Computed values

Calculations on monoclinic indium germanate with revPBE yield a hole mass (harmonic mean over directions) of 1.323 m_e.
Calculations on orthorhombic ZrTiO₄ (zirconium titanate) in Pmn2₁ with LDA (remark: doubtful) yield a hole mass (harmonic mean over directions) of 4.359 m_e.
With PBE, we obtain for YLaAl2O6 in P-3m1 a hole mass (harmonic mean over directions) of 1.742 m_e.
With r2SCAN, we obtain for KLiTa2O6 in R3m (remark: doubtful) a hole mass (harmonic mean over directions) of 1.999 m_e.
With PBEsol, we obtain for orthorhombic Sr₃ZrSn₂O₉ in Cmmm (+2% biaxial strain parallel to (010)) (remark: doubtful) a hole mass (harmonic mean over directions) of 1.177 m_e and an energy relative to the unstrained cell of 9.413 meV/atom.
With mBJ, we obtain for trigonal HgZnSe₂ in P3m1 a hole mass (harmonic mean over directions) of 0.321 m_e.
With AM05, we obtain for rhombohedral InAlO₃ in R3m (-3% biaxial strain in (112̄0), no Poisson relaxation) (remark: doubtful) a hole mass (harmonic mean over directions) of 1.570 m_e.
Calculations on Cd4SSe2Te in Pm (+2% biaxial strain in the (001) plane) with SCAN yield a hole mass (harmonic mean over directions) of 0.242 m_e, an energy relative to the unstrained cell of 4.659 meV/atom and a mean in-plane stress, positive in tension of 1.317 GPa.
Calculations on wurtzite BP in P63mc (-0.5% biaxial strain in the (0001) plane) with r2SCAN yield a hole mass (harmonic mean over directions) of 0.343 m_e, an energy relative to the unstrained cell of 0.968 meV/atom and a mean in-plane stress, positive in tension of -2.482 GPa.
With rev-vdW-DF2, we obtain for orthorhombic PbSnSSe in Amm2 a hole mass (harmonic mean over directions) of 0.143 m_e.
With PBE, we obtain for Cs4ClBr3 in Cmmm (-1% biaxial strain in the (001) plane) (remark: doubtful) a hole mass (harmonic mean over directions) of 1.655 m_e.
With rVV10, we obtain for tetragonal ZnSn₃O₄ in P4mm (at 6 GPa) a hole mass (harmonic mean over directions) of 1.378 m_e.